{"compound": "Na2InNpSe4", "space_group": "P2/m", "method": "r²SCAN+rVV10", "distance between the nearest indium and selenium atoms [angstrom]": 2.80, "distance between the nearest neptunium and selenium atoms [angstrom]": 2.90, "distance between the nearest sodium and selenium atoms [angstrom]": 2.96}